Compound	Symmetry	Method	m*_h (∥ [110]) [m0]
C18H10CuN4O4	P-1, #2	r²SCAN+rVV10	5.5